HSEsol run on Pb3CdSe3Te [No. 160] finished: theoretical energy gap = 0.9 eV